Calculated properties

[rev-vdW-DF2//r2SCAN+rVV10] initially bare (10-10)-oriented GaN after a surface uptake of 6.1 × 10¹⁴ HBr/cm², removal of one surface atom as NH3(g), lateral cell area of 0.99 nm² (remark: not checked against measurements; an upper bound): energy required for removal at the least strongly held site found, any ligands being taken from the surface = 3.54 eV
[rev-vdW-DF2//r2SCAN+rVV10] H-terminated 4H-SiC(000-1) (one H per top C atom) after adsorption of 4.1 H per nm², removal of one surface atom as SiH(g), lateral cell area of 0.98 nm² (remark: not checked against measurements; a rebuilt layer, which a real surface needn't reach; an upper bound; on the hexagonally stacked one of this polytype's two terraces): energy required for removal at the least strongly held site found, any ligands being taken from the surface = 9.09 eV
[rev-vdW-DF2//r2SCAN+rVV10] Ge(110) terminated with 1 ML H (one per top Ge atom) and carrying an extra 1.5 H/nm², removal of one surface atom as GeH2(g), lateral cell area of 1.36 nm² (remark: not checked against measurements; a rebuilt layer, which a real surface needn't reach; an upper bound): energy required for removal at the least strongly held site found, any ligands being taken from the surface = 3.39 eV